| formula | space group | case | theory | remark | surface energy per unit area [J m-2] |
|---|---|---|---|---|---|
| IrCoSi2 (010) | Pmc21 | thickness t = 6.2 Å | SevenNet-l3i5 (machine-learned potential) | - | 2.3 |
| zirconium monosulfide (10-10) | P63/mmc | thickness t = 8.7 Å | PET-OMat-S (machine-learned potential) | - | 1.0 |
| GaVGe2 | P3m1 | (11-20) surface, 4.1 Å film | PBEsol | - | 0.7 |
| ScVAlAs | Pmn21 | (100) surface, 3.7 Å film | BLYP | doubtful: it includes the strain energy of another functional's geometry | 0.7 |